formula, case, functional, remark, result
α-cristobalite SiO2(101) with 4.9 single silanols per nm², "reaction O-H* + Ti(OtBu)4 → O-Ti(OtBu)3* + tBuOH (first ligand exchange), 1.63 nm² cell", RPBE//r2SCAN+rVV10, r2SCAN+rVV10 missed its lab check on barriers, barrier height ΔE‡ referenced to the adsorbed reactant state 0.97 eV; ΔE‡ relative to separated reactants 1.40 eV; backward activation energy from the adsorbed product complex -0.05 eV; overall ΔE‡ including the desorption step (greatest rise from any state to any that follows it) 1.45 eV
"α-phase Al₂O₃(0001) surface after hydroxylation, with an areal density of bridging OH of 15.3 nm⁻²", "reaction O-AlMeCl* + O3 → O-AlCl(OOOMe)* (oxidant's insertion; following O-H* + AlMe2Cl → O-AlMeCl* + CH4; the grafted Al is bonded to one O and two OH of the surface), periodic surface cell, 1.37 nm²", ωB97M-V//r2SCAN+rVV10, not checked against measurements; a barrierless path may exist; a higher saddle may lie on the way; its electronic state is in doubt; one determinant describes ozone poorly; the saddle covers only a later part of the step, activation energy from the start of the reaction path 0.23 eV
amorphous Si3N4 with 4.3 NH2 and 4.3 NH per nm², "etch step (*N)Si(OH)3 + H2O(g) + H2O(g) → *NH + H2O(g) + Si(OH)4(g) (H2O breaking the last Si-N back bond, with a second H2O as the proton's relay; once the site has reacted with 2 H2O), at the Si that starts bonded to O at 1.63, O at 1.64, O at 1.64 and N at 1.71 Å, whose 1.71 Å bond breaks, 1.16 nm² cell", HSE06-D3(BJ)//r2SCAN+rVV10, "r2SCAN+rVV10 missed its lab check on barriers; its edge-sharing tetrahedra may be unusually reactive; one patch of a glass that a learned potential made; one site of one small amorphous model; the surface is metastable, as it has a lower form", "ΔE‡ relative to the adsorbed reactants 1.86 eV; E(TS) − E(separated reactants) 0.66 eV; backward barrier from the surface-bound products 1.74 eV; effective activation energy E_a,eff (largest rise from any state to any subsequent state, desorption included) 1.87 eV"
otherwise clean InP(110), "reaction CH3* + H* → CH4(g) (recombinative desorption) at two bonded surface atoms (In-CH3 and P-H), 1.47 nm² cell", RPBE//r2SCAN+rVV10, r2SCAN+rVV10 missed its lab check on barriers; a higher saddle may lie on the way, E_a 1.75 eV; backward barrier from the adsorbed products 2.14 eV
"hydroxylated wurtzite ZnO(10-10), with 3.0 terminal OH, 3.0 bridging OH and 3.0 H2O per nm²", "etch step *Zn + *OH + HF(g) + H2O(g) → *Zn-F + H2O(g) + H2O(g) (HF turning OH into H2O, with H2O as the proton's relay), supercell cross-section 1.34 nm²", rev-vdW-DF2//r2SCAN+rVV10, not checked against measurements, "ΔE‡ relative to the adsorbed reactants 0.32 eV; E(TS) − E(separated reactants) -0.98 eV; backward barrier from the surface-bound products 0.23 eV; effective activation energy E_a,eff (largest rise from any state to any subsequent state, desorption included) 1.01 eV"
Si₀.₅Ge₀.₅(100)(2×1) with two H per dimer (one on each atom), "etch step (*Si)SiH3 → *SiH + SiH2(g) (SiH2 leaving; once the site has reacted with 2 H2), reactive Si, pre-reaction bond lengths H 1.48, H 1.48, H 1.49, Si 2.35 Å, 1.48 Å and 2.35 Å bonds broken, 1.22 nm² supercell", RPBE//r2SCAN+rVV10, r2SCAN+rVV10 missed its lab check on barriers; one random arrangement of the alloy; the products lie above the transition state; the saddle covers only part of the step, "E_a 1.56 eV; effective activation energy E_a,eff (largest rise from any state to any subsequent state, desorption included) 1.97 eV"
bare monoclinic WO3(001), "reaction AlMe3 → AlMe2* + Me* (dissociative adsorption), 1.08 nm² cell", r2SCAN+rVV10, "this method missed its lab check on barriers; charge probably enters the slab's conduction band, so it's sensitive to the k-mesh and method", forward reaction barrier from the adsorbed state 0.62 eV; energetic span of the reaction path (largest rise from any state to a later one) 0.62 eV
otherwise clean (101̄0)-oriented GaN surface, "reaction Al(CH3)2* + H* → AlCH3* + CH4(g) (elimination from an adsorbed fragment; the group's CH3 leaves with the other site's H) at two bonded surface atoms (Ga-H and N-Al(CH3)2), periodic surface cell, 1.32 nm²", RPBE//r2SCAN+rVV10, not checked against measurements; the surface rearranged as it relaxed, activation energy from the start of the reaction path 1.86 eV; backward barrier from the adsorbed products 1.22 eV
"F-covered monoclinic ZrO₂(1̄11), 18.0 F atoms/nm²", "ligand transfer F* + Si(CH3)3(NMe2) → NMe2* + SiF(CH3)3, which hands NMe2 to a top Zr atom (originally bonded to 5 F and 3 O), 1.33 nm^2 surface supercell", RPBE//r2SCAN+rVV10, "r2SCAN+rVV10 missed its lab check on barriers; a lower path may exist; the starting site has a lower form; the surface is metastable, as it has a lower form", "intrinsic barrier from the adsorbed state 1.37 eV; energy of the transition state relative to the isolated reactants 1.86 eV; backward barrier from the adsorbed product state 1.55 eV; E_a,overall (largest rise from any state to a later one, incl. desorption) 1.86 eV"
a-Zn₂SiO₄, "reaction Si-O + NH3 → Si-NH2 + H-O of one molecule with one Si-O bond, at one 1.6 Å bond between the attacked Si (bonded to 4 O) and the leaving O (bonded to 1 Si and 1 Zn, bond angle 109°), selected for its low transition state", r2SCAN+rVV10, "barely checked against measurements; a learned potential made the glass; other bonds change too; probably about 0.2 eV too low, to judge by coupled cluster on molecules; the search is unsure in glasses with a metal; includes the molecule's move from another atom, where it may react more easily; leaves out any barrier to the bond's final parting", E_a (from the molecule's lowest state next to the bond) 1.11 eV
clean Ge(111)-(2×2) with adatoms, "reaction Si4H10(g) → Si2H5* + Si2H5* (dissociative adsorption; Si2H5 goes to the Ge rest atom and Si2H5 to the Ge adatom) at an adatom and the nearest rest atom (bare Ge and bare Ge), periodic surface cell, 1.66 nm²", RPBE//r2SCAN+rVV10, r2SCAN+rVV10 missed its lab check on barriers, "forward reaction barrier from the adsorbed state 0.88 eV; apparent activation energy (TS relative to the separated reactants) 1.23 eV; reverse barrier height E_b,rev 1.57 eV; energetic span of the reaction path (largest rise from any state to a later one) 1.23 eV"
GaF₃(011̄2) surface at its five-coordinated site, "ligand transfer F* + SiCl4 → Cl* + SiFCl3, which hands Cl to a top Ga atom (originally bonded to 5 F), 2.01 nm^2 surface supercell", RPBE//r2SCAN+rVV10, r2SCAN+rVV10 missed its lab check on barriers, intrinsic barrier from the adsorbed state 0.70 eV; energy of the transition state relative to the isolated reactants 1.13 eV; backward barrier from the adsorbed product state 0.61 eV
hydrogen-passivated Si(100)-2×1 surface with one hydrogen atom on each dimer atom, "etch step (*Si)2(*SiH)SiH + HCl(g) → (*Si)(*SiH)SiHCl + *SiH (HCl breaking the Si-Si back bond; doped with P; P in place of a subsurface Si, two bonds from the site), supercell cross-section 1.18 nm²", RPBE//r2SCAN+rVV10, "r2SCAN+rVV10 missed its lab check on barriers; a state is metallic, and so sensitive to the k-mesh; for very heavy doping, and the dopant's effect is uncertain by about 0.1 eV; other bonds change too", ΔE‡ relative to the adsorbed reactants 1.51 eV; E(TS) − E(separated reactants) 1.65 eV; reverse activation energy from an intermediate 0.91 eV; overall E_a (max. rise from any state to a later state) 1.65 eV
clean InAs(001)-β2(2×4), "reaction H2S(g) → SH* + H* (dissociative adsorption) at the two atoms of one dimer (bare As and bare As), the dimer is a top one, 2.96 nm² cell", r2SCAN+rVV10, this method missed its lab check on barriers; the saddle may be that of another motion, activation barrier from an intermediate 1.42 eV; apparent activation energy (TS relative to the separated reactants) 0.56 eV; reverse activation energy from an intermediate 0.86 eV
(101̄0) surface of LaCl₃, "ligand transfer Cl* + HI → I* + HCl, which hands I to a top La atom (originally bonded to 8 Cl), 1.96 nm^2 surface supercell", r2SCAN+rVV10, this method missed its lab check on barriers; a lower path may exist; the saddle covers only part of the step; the saddle may be that of another motion, "intrinsic barrier from the adsorbed state 0.74 eV; energy of the transition state relative to the isolated reactants 0.30 eV; backward barrier from the adsorbed product state 0.50 eV; E_a,overall (largest rise from any state to a later one, incl. desorption) 0.74 eV"
otherwise H-covered Ge(001)-2×1, "reaction SnH4(g) → SnH3* + H* (dissociative adsorption; SnH3 goes to the Sn atom and H to the Ge atom) at the two atoms of one dimer (bare Ge and bare Sn), 2.56 nm² cell", rev-vdW-DF2//r2SCAN+rVV10, r2SCAN+rVV10 missed its lab check on barriers; the saddle covers only part of the step, forward reaction barrier from the adsorbed state 0.26 eV; apparent activation energy (TS relative to the separated reactants) -0.18 eV
otherwise clean GaAs(001)-β2(2×4) surface, "reaction PH3(g) + Cl* → PH2* + HCl(g) (exchange with a surface group; the molecule's H atom bonds to the surface group's Cl atom, and the rest of the molecule stays on the surface) at a surface Ga atom at the trench's edge, co-adsorbed H on an adjacent As, slab supercell with 2.55 nm² surface area per side", ωB97M-V//r2SCAN+rVV10, not checked against measurements; a higher saddle may lie on the way; the barrier may be largely the molecule's release from another site, forward reaction barrier from the adsorbed state 2.37 eV; apparent activation energy (TS relative to the separated reactants) 1.42 eV; backward barrier from the adsorbed products 0.64 eV
adsorbate-free zinc-blende ZnS(110) surface, "etch step *ZnF + HF(g) → *ZnF-F + H (on 1 S) (HF splitting its H-F bond; once the site has reacted with 1 HF), 1.22 nm^2 surface supercell", ωB97M-V//r2SCAN+rVV10, not checked against measurements; a barrierless path may exist; a higher saddle may lie on the way; the saddle covers only a later part of the step, "intrinsic barrier from the adsorbed state 1.12 eV; energy of the transition state relative to the isolated reactants -0.08 eV; effective barrier, defined as the largest rise from any state to a later state 1.12 eV"
hydroxylated rutile SnO₂(110) with 4.7 on-top OH and 4.7 bridging OH per square nanometre, "reaction OH* + HCOOH → O2CH* + H2O (surface group's replacement), periodic surface cell, 1.29 nm²", HSE06-D3(BJ)//r2SCAN+rVV10, not checked against measurements; sensitive to the slab's thickness, forward reaction barrier from the adsorbed state 1.17 eV; apparent activation energy (TS relative to the separated reactants) 0.38 eV; backward barrier from the adsorbed products 1.14 eV
"hydroxylated hexagonal La2O3(0001), with 10.0 OH per nm²", "reaction O-H* + AlEt3 → O-AlEt2* + C2H6 (first ligand exchange), 1.20 nm² cell", HSE06-D3(BJ)//r2SCAN+rVV10, r2SCAN+rVV10 missed its lab check on barriers, forward reaction barrier from the adsorbed state 0.59 eV; apparent activation energy (TS relative to the separated reactants) -2.06 eV; backward barrier from the adsorbed products 1.87 eV
otherwise clean (101̄0)-oriented InN surface, "reaction H* + H* → H2(g) (recombinative desorption) at two top atoms that face each other across a trough (In-H and N-H), periodic surface cell, 1.61 nm²", rev-vdW-DF2//r2SCAN+rVV10, r2SCAN+rVV10 missed its lab check on barriers, "E_a 1.42 eV; backward barrier from the adsorbed products 0.07 eV; E_a,overall incl. desorption (largest energy increase from any state to a later one) 1.44 eV"
"3C-SiC(001)-2x1, H-covered except at the site", "reaction H(g) + SiH2Cl* → SiH2* + HCl(g) (abstraction by a radical) at a surface Si atom, co-adsorbed H on an adjacent Si, slab supercell with 1.52 nm² surface area per side", HSE06-D3(BJ)//r2SCAN+rVV10, r2SCAN+rVV10 missed its lab check on barriers, "forward reaction barrier from the adsorbed state 0.56 eV; apparent activation energy (TS relative to the separated reactants) 0.52 eV; backward barrier from the adsorbed products 0.58 eV; E_a,overall incl. desorption (largest energy increase from any state to a later one) 0.56 eV"
beta-Ga₂O₃(010) bearing 2.9 terminal F/nm² and 8.7 bridging F/nm² after fluorination, "etch step *GaF2 + HCl(g) → *GaF2-Cl + H (on 1 O) (HCl splitting its H-Cl bond), at a site with one Ga that starts bonded to F at 1.75, F at 1.99, O at 1.87, O at 1.87 and O at 2.05 Å, 1.37 nm² cell", rev-vdW-DF2//r2SCAN+rVV10, "not checked against measurements; the surface is metastable, as it has a lower form", ΔE‡ relative to the adsorbed reactants 0.47 eV; E(TS) − E(separated reactants) -0.14 eV; back-reaction barrier 0.41 eV
(0001) surface of LaF₃, "ligand transfer F* + SiHCl(CH3)2 → H* + SiFCl(CH3)2, which hands H to a top La atom (originally bonded to 9 F), 1.33 nm^2 surface supercell", rev-vdW-DF2//r2SCAN+rVV10, r2SCAN+rVV10 missed its lab check on barriers; a higher saddle may lie on the way; a lower path may exist; the barrier may be largely the molecule's release from another site; the saddle covers only a later part of the step, "intrinsic barrier from the adsorbed state 1.11 eV; energy of the transition state relative to the isolated reactants 0.64 eV; E_a,overall (largest rise from any state to a later one, incl. desorption) 1.49 eV"
ScF₃(100) surface at a six-coordinate site, "ligand transfer F* + Hacac → acac* + HF, which hands acac to a top Sc atom (originally bonded to 6 F), 1.62 nm^2 surface supercell", rev-vdW-DF2//r2SCAN+rVV10, r2SCAN+rVV10 missed its lab check on barriers; a higher saddle may lie on the way; a lower path may exist; the barrier may be largely the molecule's release from another site; the saddle covers only part of the step, intrinsic barrier from the adsorbed state 0.79 eV; energy of the transition state relative to the isolated reactants -0.83 eV; backward barrier from the adsorbed product state 0.13 eV
clean (110) facet of GaSb, "etch step CH3F(g) → CH3 (on 1 Sb) + F (on 1 Ga) (CH3F breaking its C-F bond), supercell cross-section 1.58 nm²", RPBE//r2SCAN+rVV10, not checked against measurements, ΔE‡ relative to the adsorbed reactants 0.81 eV; E(TS) − E(separated reactants) 0.88 eV; back-reaction barrier 1.71 eV; overall E_a (max. rise from any state to a later state) 0.88 eV
a-Zr₂Al₂O₇, "reaction Zr-O + H2 → Zr-H + H-O of one molecule with one Zr-O bond, at the bond with the lowest TS energy found", PBE0-D3(BJ) on r2SCAN+rVV10 geometries, "barely checked against measurements; a learned potential made the glass; probably about 0.2 eV too low, to judge by coupled cluster on molecules; the search is unsure in glasses with a metal", E_a (from the molecule's lowest state next to the bond) 0.39 eV
clean AlN(11-20), "reaction Zn(C2H5)2(g) → ZnC2H5* + C2H5* (dissociative adsorption; ZnC2H5 goes to the N atom and C2H5 to the Al atom) at two bonded surface atoms (bare Al and bare N), 1.07 nm² cell", r2SCAN+rVV10, this method missed its lab check on barriers; no saddle was found; the barrier from the intact adsorbed state is unknown; the path is probably at a poor site, activation barrier from the start of the path 0.00 eV
beta-ZrF₄ (100), "ligand transfer F* + Al(CH3)3 → CH3* + AlF(CH3)2, which hands CH3 to a top Zr atom (originally bonded to 6 F; already with 1 CH3 in place of as many F), 1.54 nm^2 surface supercell", HSE06-D3(BJ)//r2SCAN+rVV10, r2SCAN+rVV10 missed its lab check on barriers; a lower path may exist, intrinsic barrier from the adsorbed state 0.57 eV; energy of the transition state relative to the isolated reactants -0.51 eV; backward barrier from the adsorbed product state 0.10 eV
amorphous Ta2O5 with 4.7 OH per nm², "reaction O-H* + O-Zr(NMe2)3* → (O)2Zr(NMe2)2* + HNMe2 (later ligand exchange; following O-H* + Zr(NMe2)4 → O-Zr(NMe2)3* + HNMe2; the grafted Zr is bonded to two O and one OH of the surface), 1.27 nm² cell", RPBE//r2SCAN+rVV10, r2SCAN+rVV10 missed its lab check on barriers; one patch of a glass that a learned potential made; the proton has already passed before the step; the saddle may be that of another motion; the starting fragment isn't quite the equation's, "activation energy from the start of the reaction path 0.10 eV; backward barrier from the adsorbed products 0.12 eV; E_a,overall incl. desorption (largest energy increase from any state to a later one) 0.10 eV"